compound  symmetry  case  functional  remark  result  observed
CaNi2Sb2  C2/m  -  r²SCAN  -  density of states within about 0.2 eV of the Fermi level 0.463 states/eV per atom; energy relative to the I4/mmm structure -12.07 meV/atom  -
Ti3VRu2Si4  Amm2  -1.5% uniaxial strain along [010]  r²SCAN  -  density of states within about 0.2 eV of the Fermi level 0.514 states/eV per atom; spin polarisation near the Fermi level -7.65 %; largest spin moment on one atom 1.382 μB; energy relative to the unstrained cell 3.308 meV/atom; uniaxial stress, positive in tension -5.019 GPa  -
In5CuCo4  P4/mmm  -  r²SCAN  -  density of states within about 0.2 eV of the Fermi level 0.472 states/eV per atom; spin polarisation near the Fermi level -26.31 %; largest spin moment on one atom 1.050 μB  -
YMg5  P6/mmm  -  PBEsol  -  density of states within about 0.2 eV of the Fermi level 0.558 states/eV per atom; energy relative to the Cmmm structure 67.23 meV/atom  -
Ga8LaSr  C2/m  +1.5% equibiaxial strain in (001)  r²SCAN  -  density of states within about 0.2 eV of the Fermi level 0.281 states/eV per atom  -
Cu2AgRu  P2/m  with the lattice vectors of NiAgCu2  PBEsol  -  density of states within about 0.2 eV of the Fermi level 0.673 states/eV per atom; mean Fermi velocity 3.784 10⁵ m/s  -
SrPdCu4  P-6m2  +1.5% biaxial strain in the (0001) plane  N12  doubtful: the k-mesh, or the interpolation on it, may be too coarse  density of states within about 0.2 eV of the Fermi level 0.311 states/eV per atom  -
Ti6MoNb  P4/mmm  -  OFR2  -  density of states within about 0.2 eV of the Fermi level 1.491 states/eV per atom  -
AgFeO4  I-4  -0.8% equibiaxial strain in (100)  PBEsol  -  density of states within about 0.2 eV of the Fermi level 0.542 states/eV per atom; spin polarisation near the Fermi level 78.95 %; largest spin moment on one atom 0.703 μB; energy relative to the unstrained cell 0.303 meV/atom; mean in-plane stress, positive in tension -0.467 GPa  -
C38-type AlMnGe  -  uniaxially strained by -0.5% along [100]  r²SCAN  -  density of states within about 0.2 eV of the Fermi level 0.326 states/eV per atom; spin polarisation near the Fermi level 46.47 %; largest spin moment on one atom 2.582 μB  unstrained AlMnGe (Cu2Sb type, P4/nmm): ordered moment 1.7 μB (for Mn, M(I) site)
Al4Ag2PtIr  P4mm  uniaxially strained by +3% along [100]  r2SCAN+SOC  -  density of states within about 0.2 eV of the Fermi level 0.293 states/eV per atom; energy relative to the unstrained cell 4.183 meV/atom; uniaxial stress, positive in tension 1.904 GPa  -
SnAu2Sb  P4/mmm  uniaxially strained by -1.6% along [110]  PBEsol  -  density of states within about 0.2 eV of the Fermi level 0.433 states/eV per atom; mean Fermi velocity 11.68 10⁵ m/s; energy relative to the unstrained cell 3.496 meV/atom; uniaxial stress, positive in tension -3.142 GPa  -
Al5NbTi2  I4/mmm  -  r²SCAN  -  density of states within about 0.2 eV of the Fermi level 0.570 states/eV per atom; shear modulus (Hill average) 85.01 GPa; Young's modulus (Hill average) 208.8 GPa; elastic constant C11 201.0 GPa; elastic constant C12 101.4 GPa; elastic constant C13 82.91 GPa  -
ScTa3B4  Pmm2  -  PBEsol  -  density of states within about 0.2 eV of the Fermi level 0.407 states/eV per atom  -
Lu5Se4S  I4/mmm  -3% equibiaxial strain in (001)  r²SCAN  -  density of states within about 0.2 eV of the Fermi level 0.298 states/eV per atom; mean in-plane stress, positive in tension -7.126 GPa  -
NiAu5Ag2  I4/mmm  -  HSE06  -  density of states within about 0.2 eV of the Fermi level 0.268 states/eV per atom  -
Ni4PdMn3  I4/mmm  -  PBEsol  -  density of states within about 0.2 eV of the Fermi level 1.142 states/eV per atom; spin polarisation near the Fermi level 11.73 %; largest spin moment on one atom 3.271 μB  -
Fe3MgO4  Pm-3m  magnetic configuration: parallel  PBEsol+SOC  -  density of states within about 0.2 eV of the Fermi level 0.696 states/eV per atom; largest spin moment on one atom 3.585 μB; largest orbital moment on one atom, in size 0.081 μB  -
Ti3Pd5  P4/mmm  -  BEEF-vdW  -  density of states within about 0.2 eV of the Fermi level 0.803 states/eV per atom; shear modulus (Hill average) 42.10 GPa; Young's modulus (Hill average) 115.5 GPa; elastic constant C11 177.8 GPa; elastic constant C12 158.7 GPa; elastic constant C13 112.5 GPa  -
W4C3  R-3m  -  HSE12+SOC  -  density of states within about 0.2 eV of the Fermi level 0.349 states/eV per atom  -
AuPd2Sr4  R-3m  -  PBEsol  -  density of states within about 0.2 eV of the Fermi level 0.567 states/eV per atom  -
CaLi2AsP  I4mm  with the lattice vectors of Li2BaAsP  SCAN+rVV10  -  density of states within about 0.2 eV of the Fermi level 0.074 states/eV per atom  -
V3Se2Te4  P3m1  with the lattice vectors of Mo3Se2Te4  HSE06+D3(BJ)  -  density of states within about 0.2 eV of the Fermi level 0.089 states/eV per atom; spin polarisation near the Fermi level -49.69 %; largest spin moment on one atom 1.437 μB  -
MoTi3  Cmcm  -  rVV10  doubtful: the average over energy may be far from the value at the Fermi level itself, and can even change the other way  density of states within about 0.2 eV of the Fermi level 1.468 states/eV per atom  -
WIn2Br6  Fm-3m  -  AM05  -  density of states within about 0.2 eV of the Fermi level 1.070 states/eV per atom  -
Sn4Ag3  R-3m  -  vdW-DF2  doubtful: the k-mesh, or the interpolation on it, may be too coarse  density of states within about 0.2 eV of the Fermi level 0.420 states/eV per atom  -
UIr3B2  P6/mmm  -  PBEsol+SOC  -  density of states within about 0.2 eV of the Fermi level 1.034 states/eV per atom; largest spin moment on one atom 1.581 μB; largest orbital moment on one atom, in size 1.577 μB  -
V3WS6  R3  on the lattice of Nb3WS6  r²SCAN  -  density of states within about 0.2 eV of the Fermi level 0.563 states/eV per atom; spin polarisation near the Fermi level 24.86 %; largest spin moment on one atom 1.721 μB  -
Pd6NbTa  P-6m2  -2% equibiaxial strain in (11-20)  HSE06  -  density of states within about 0.2 eV of the Fermi level 0.388 states/eV per atom  -
V2NdBaO5  P4/mmm  -  r²SCAN  doubtful: the run may have ended in a false, metastable or unconverged electronic or spin state  density of states within about 0.2 eV of the Fermi level 0.677 states/eV per atom; spin polarisation near the Fermi level 85.85 %; largest spin moment on one atom 2.895 μB  -
RuCo2Ni2  C2/m  -  PBEsol  -  density of states within about 0.2 eV of the Fermi level 1.445 states/eV per atom; spin polarisation near the Fermi level -18.83 %; largest spin moment on one atom 1.470 μB  -
AgPt5  P-62m  -  r²SCAN  -  density of states within about 0.2 eV of the Fermi level 1.545 states/eV per atom; shear modulus (Hill average) 48.25 GPa; Young's modulus (Hill average) 135.0 GPa; elastic constant C11 300.5 GPa; elastic constant C12 187.5 GPa; elastic constant C13 175.5 GPa  -